Rb2Ba22Si8O39 (P4/m), interstitial oxygen (O_i) by DFT-r2SCAN (remark: may include the filling of a band) → binding energy of a single interstitial O atom 0.20 eV
HfTa2O7 (Ima2) by DFT-HSE06 → calculated direct gap E_g^dir 4.56 eV
Ti7MoN8 (P6_3/mmc) by DFT-r2SCAN → bulk elastic modulus 302 GPa
Ni3Al4O9 (C2/m) by DFT-r2SCAN → bulk elastic modulus 200 GPa
P-phase NaNbO3 (Pbcm), F on O's site by a hydrogen-like model (on r²SCAN's band mass) (remark: a hydrogen-like estimate) → depth of the impurity donor level below the bottom of the conduction band 0.00 eV, energy separation between the deepest defect level and the nearest band edge 0.00 eV
Ti4Ir7Ge6 (Im-3m) by DFT-r2SCAN → elastic shear modulus 96 GPa, Young's modulus E 251 GPa
SrHf(BO3)2 (R-3) by r²SCAN's harmonic phonons → fixed-lattice zero-point renormalisation (ZPR) of the bandgap using r2SCAN phonons -689 meV, ΔE_g(300 K) at fixed lattice parameters with r2SCAN phonons -877 meV
CsDySe2 (R-3m) by r²SCAN+rVV10 → elastic shear modulus 25 GPa, Young's modulus E 63 GPa
MnTa12Mo11O48 (Fmmm) by r²SCAN+U (remark: the magnetic order is undecided) → magnetic moment 0.0 μB per atom
SrLa2Al3O9 (P-3m1) by DFT-r2SCAN → elastic shear modulus 108 GPa, Young's modulus E 273 GPa
Ti5Fe2Ru8Sn2Si3(30-2) surface (C2/m), no spin by r²SCAN+rVV10 → surface formation energy 2.7 J/m^2
(H3O)6Sn2SbCl18·24H2O (P-1) by DFT-HSE06 → calculated E_g (with SOC) 1.01 eV